Compound	Symmetry	Theory	Result
NiCaH<sub>3</sub>BP<sub>2</sub>O<sub>10</sub>	#15	r²SCAN+U shifted to the HSE06 gap	onset of direct absorption at 1 per μm 6.35 eV; theoretical onset above band gap 0.04 eV; onset of direct absorption at 10 per μm 6.40 eV; direct absorption at 589 nm 0.00 per μm; efficiency of an ideal solar cell 0.5 μm thick by direct absorption 0.0 %
C<sub>10</sub>H<sub>20</sub>MoN<sub>2</sub>O<sub>2</sub>	#2	r²SCAN+rVV10	mean Bader charge (N) -1.30 e; mean Bader charge (H) 0.02 e; mean Bader charge (Mo) 1.37 e; mean Bader charge (C) 0.34 e; mean Bader charge (O) -1.25 e
Zn<sub>9</sub>Ni<sub>2</sub>Ca<sub>3</sub>	#71	r²SCAN	bulk modulus 67 GPa
Sn<sub>2</sub>PdNiBa	#119	r²SCAN	states at the Fermi level 0.67 per eV per atom